potassium rhenium bromide (K2ReBr6) [Fm-3m, no. 225], lattice parameters set to K2ReCl6 values | r2SCAN | incompressibility 45 GPa
cesium nitride (CsN3) [P4/mmm, no. 123] | PBEsol | incompressibility 18 GPa [measured: CsN3 (I4/mcm): bulk modulus 18 GPa]
Pt | MEAM (force field) | incompressibility 289 GPa [measured: bulk modulus 278.3 GPa (300 K)]
ordered Si0.5Sn0.5 [P63mc, no. 186] | PBEsol | incompressibility 62 GPa
Hg2MgZn3Se6 [Cm] | PET-MAD-S 1.6 (machine-learned potential) | incompressibility 53 GPa
ordered Mg0.25Cd0.75MnO2 [P3m1, no. 156] | CHGNet 0.3.0 (machine-learned potential) (remark: not the ground state) | incompressibility 74 GPa
ZrSnTe [P4/nmm] | LDA | incompressibility 98 GPa
Sr2ZrTiO6 [Amm2] | rigid-ion Morse (force field) (remark: doubtful) | incompressibility 175 GPa
cadmium sulfide (CdS) [P3221, no. 154], lattice parameters set to HgS values | PET-MAD-S 1.6+D3(BJ) (machine-learned potential) | incompressibility 47 GPa [measured: unstrained CdS (wurtzite, P63mc): bulk modulus 62.7 GPa]
wurtzite GaAs [P63mc] | r2SCAN | incompressibility 74 GPa [measured: GaAs (zincblende, F-43m): bulk modulus 77 GPa]
lithium sodium copper telluride (LiNa2CuTe2) [P-6m2, no. 187] | PBEsol | incompressibility 29 GPa
Li2HfWO6 [P4/m] | PET-MAD-S 1.6 (machine-learned potential) | incompressibility 150 GPa